| Crystal | Space group | Case | Theory | Remark | Result |
|---|---|---|---|---|---|
| Ge_i in amorphous TiO₂ | - | for q = +2, averaged over cells with only the lowest-energy site of each counted | DFT (r2SCAN) | this method missed its lab check; a learned potential made the glass | separation of the germanium atom from its closest neighbor 1.89 Å |
| gallium arsenide (GaAs) | F-43m, no. 216 | substitutional Ge on the Ga site at the As core of the Lomer edge dislocation, Burgers vector 1/2⟨110⟩, line along ⟨110⟩, glide plane (001), core structure: 5/7 ring, one defect per 16.0 Å of line | DFT (r2SCAN) | the crystal between the cell's cores is strongly sheared | shortest interatomic distance to Ge at the core in charge state +1 2.38 Å; Löwdin atomic charge of Ge at the dislocation core (defect charge state +1) 0.27 e; core-centre distance of the minimum-energy site, charge +1 5.6 Å; excess Voronoi volume of its most stable site in the clean dislocation core, for charge state +1 -8.6 % |